Formula, Symmetry, Case, Method, Result
Na5LiF6, C2/m, -1.5% uniaxial strain along [100], PBE, "ΔE vs. the undeformed cell 0.803 meV atom⁻¹; uniaxial stress (+ tensile, − compressive) -1.128 GPa"
In4P2AsSb, P-4m2, +0.75% biaxial strain in the (001) plane, PBE+D3(BJ), ΔE vs. the undeformed cell 0.723 meV atom⁻¹; average in-plane stress (tensile positive) 0.530 GPa
AuCuCl2, P3m1, -, PBE, heat of formation -0.17 eV atom⁻¹
HfSe2, -, sheet, revPBE, ionisation energy 5.57 eV